DFT results

crystal & symmetry & system & theory & remark & result \\
\hline
α-cristobalite SiO2(101) with 4.9 Q³ silanols/nm² & - & Al atom (bonded to 3 C, and to O of the surface) of intact adsorbed Al2Me6, adsorption density 0.61 nm⁻² & PBEsol ΔSCF on r2SCAN+rVV10 geometries & not checked against measurements; partly dissociated, with a bond stretched by over 18% & core-level Al 2p3/2 binding-energy shift (relative to Al bonded to 4 C in gaseous Al2Me6) -0.52 eV \\
InGaZnO4 & P2/m & Al_Ga–Si_Ga, Ga and Zn ordered in rows, charge +1, atom: Si with 4 O at 1.63 to 1.67 Å, part of the defect & DFT-r2SCAN & - & QTAIM atomic charge of Si in the ground state 3.20 e \\
wurtzite GaN alloyed with Mg and Si at 12.5% and 12.5% of the cation sites, respectively & - & relaxed lattice parameters and positions (zero stress), one Ga36Mg6Si6N48 SQS, no configurational averaging & DFT-r2SCAN & not checked against measurements & ε_⊥^S (static, E ⊥ c) 9.66; ε_33^S (static) 10.64 \\
a free-standing (112) film of 6 cation layers cut from anatase (I41/amd) TiO2 & - & with 1 NH3 taken up on each face per 29 Å² cell & r2SCAN+rVV10 & the same calculation in HSE06 missed its lab check; sensitive to the arrangement of H; the k-mesh can miss a band edge & ionization energy (IE) from the bulk VBM to the mean vacuum level of the two faces 6.26 eV \\
gas-phase reaction CH3CCN(CH3)CH3 → CH3N(CH3)CCCH2 + H & - & - & a collision-limit estimate on PBE0-D3(BJ) with Lindemann falloff & not checked against measurements & log10(k_max / s⁻¹) at 300 °C in 100 Pa N2, with k_max an upper bound on the rate constant -14.5 \\
gaseous Rh(EtCp) & - & name: (ethylcyclopentadienyl)rhodium & ωB97M-V//ωB97X-D3(BJ) & - & ΔE for cation relaxation from the neutral equilibrium structure -0.21 eV; E(anion, optimized) − E(anion, neutral geometry) -0.04 eV \\
gaseous W(PH3) & - & name: (phosphine)tungsten & CCSD(T)//ωB97X-D3(BJ) & not checked against measurements; a ground state's spin is unsure; the neutral has a lower form & VEA 0.41 eV; adiabatic electron affinity EA_ad (anion undergoes rearrangement) 2.14 eV \\
the gas-phase dissociation SiH2(NHtBu)⁺ → SiH(NHtBu)⁺ + H & - & - & ωB97M-V//ωB97X-D3(BJ) & not checked against measurements & reaction energy for dissociation at 0 K 3.88 eV \\